Computed values

| compound | space group | method | resistivity times mean free path along worst axis [×10⁻¹⁶ Ω m²] |
|---|---|---|---|
| Ni₅ZrP | P4/mmm, no. 123 | r2SCAN meta-GGA | 33.1 |